At the revPBE level, CaZn2Cu3 (Cmmm, orthorhombic) (remark: doubtful: it includes the strain energy of another functional's geometry) shows a CaZn5–CaCu5 mixing energy (P6/mmm endmembers as reference) of -33.99 meV per atom.

At the revPBE level, CaZn3Cu2 (P6/mmm, hexagonal) (remark: doubtful: it includes the strain energy of another functional's geometry) shows a CaZn5–CaCu5 mixing energy (P6/mmm endmembers as reference) of -39.05 meV per atom.